Simulation summary

PBEsol (partly with r2SCAN force constants) + T-matrix gives As on O's site in alpha-Ga2O3 (space group R-3c) (charge -1) (remark: not checked against measurements; the defect's scattering is probably a little low; a weak resonance can come from the cell's size) a resonant phonon-scattering frequency of 1.9 THz.